Computed values

H-decorated V_N near the interface between Si₃N₄ and the polar Al₀.₂₅Ga₀.₇₅N surfaces, 1.2 Å into the amorphous Si3N4 from interface 1, the metal face, (0001), of Al0.25Ga0.75N against Si3N4
functional: HSE06
remark: one site in one model; the passivant doesn't stay bonded at the defect; its depth differs with its charge; not checked against measurements
H binding energy (positive if bound) relative to interstitial H 5.7 Å into amorphous Si₃N₄, Fermi level at the VBM of Al₀.₂₅Ga₀.₇₅N: -0.67 eV
binding energy of H relative to an interstitial H 5.7 Å into the amorphous Si₃N₄, E_F at the Al₀.₂₅Ga₀.₇₅N midgap (positive = bound): 0.17 eV